{"formula": "hexagonal Hf(10-11)/hexagonal WC(10-10) junction", "xc": "r²SCAN+rVV10", "separation work [J m⁻²]": 5.40, "shortest nearest-neighbour distance across the interface [angstrom]": 2.07, "contact potential difference Φ(Hf) − Φ(WC) [eV]": -1.48}